Calculated properties

the first transition state in the aqueous cleavage of the Si-Ge bond of SiH2(GeH3)-GeH3 (a cluster model of SiGe) by H3PO4, 3 further explicit waters, etchant at 1 mol/L, direct path with no adduct; at this point: Si-O forms and Si-Ge breaks by B3LYP-D4/C-PCM -> Si-Ge distance (bond to the leaving group) 3.617 Å, magnitude of the imaginary frequency 116 cm-1, Si-O distance (forming bond) 1.718 Å, angle between the forming bond and the bond to the leaving group 171 degrees